Simulation summary

Within RPBE ΔSCF on r²SCAN+rVV10 geometries, a surface Ru atom (bonded to 3 H and 9 Ru, and to N of the adsorbate; 0.1 Å above the adsorbate-free surface's top heavy atom) beside intact adsorbed N2H4 on Ru(0001) fully covered with fcc-site H (surface coverage 0.99 nm⁻²) is found to have an EB(Ru 3d5/2) (EF = 0, calibrated to one experimental line) of 279.98 eV and a Ru 3d5/2 CLS relative to the substrate component of -0.02 eV.

Within r²SCAN ΔSCF on r²SCAN+rVV10 geometries, a surface Ru atom (bonded to 6 Al and 4 Ru, and to Cl of the adsorbate; 0.1 Å above the adsorbate-free surface's top heavy atom; one of 2 alike) beside adsorbed atomic Cl on bare RuAl (110) substrate (surface coverage 1.00 nm⁻²) (remark: its lab check passed, but had no case like this; its calibration, in a metal, may not carry over) is found to have an EB(Ru 3d5/2) (EF = 0, calibrated to one experimental line) of 278.66 eV.